At the LAK on r2SCAN geometries level, an In atom (neighbours O at 2.06, 2.10, 2.12, 2.14 and 2.32 Å; nearest metal In at 3.16 Å; 2.47 Å from the defect) at an O vacancy (charge +2; the missing O was bonded to 3 In; nearest metals In at 2.3 Å, In at 2.5 Å, In at 2.8 Å, In at 3.2 Å and In at 3.2 Å) in In-Zn-O in the amorphous phase (In:Zn at. ratio 5:1) (remark: such values missed their lab check, which had only other elements; a learned potential made the glass) shows a ¹¹⁵In quadrupolar coupling constant C_Q of 163 MHz and an asymmetry ηQ of the quadrupole coupling tensor of 0.70.
At the HSE06 on r2SCAN geometries level, an In atom (bonded to 6 O at 2.07 to 2.38 Å) (the lower in coupling of 2 such) in In-Zn-O in the amorphous phase (In:Zn at. ratio 2:1) (quenched structure 7, no defects) (remark: such values missed their lab check, which had only other elements; a learned potential made the glass) shows a ¹¹⁵In quadrupolar coupling constant C_Q of -246 MHz.
According to r2SCAN, an In atom (with a share of the trapped electrons; neighbours O at 2.05, 2.20, 2.28 and 2.52 Å; nearest metal In at 2.97 Å; 1.61 Å from the defect) at an O vacancy with one H 4.1 Å away (charge -1; as H on metal; the missing O was bonded to 1 In and 2 Ga; the metals nearest to the vacant site are In at 1.6 Å, In at 1.6 Å, In at 2.9 Å, In at 3.2 Å and Ga at 3.5 Å) in In-Ga-O in the amorphous phase (In:Ga at. ratio 2:1) (remark: such values missed their lab check, which had only other elements; a learned potential made the glass; metals trap two of the electrons, and in HSE06 such forms are almost never as stable as charge +1) has a ¹¹⁵In quadrupolar coupling constant C_Q of -415 MHz and an asymmetry ηQ of the quadrupole coupling tensor of 0.51.